DFT results

clean (111) surface of copper in comparison with amorphous SiO$_2$ bearing 4.1 OH per square nanometer, initial uptake of tetrakis(dimethylamido)hafnium after the inhibitor methanesulfonic acid (100 Pa; a layer with a one-molecule gap in each cell wherever it stays), at 10 Pa precursor by transition-state theory on rev-vdW-DF2//r2SCAN+rVV10 (no better than guessing on published processes) (remark: this method missed its lab check on sticking probabilities; first steps on ideal surfaces, not a film's selectivity; one patch of a glass that a learned potential made; the slab has a lower form; this approach missed its lab check on selectivity; uptake on Cu(111) is rough; uptake on SiO2 is rough) => base-10 logarithm of the uptake rate on Cu(111) relative to SiO$_2$ at 150 °C 2.0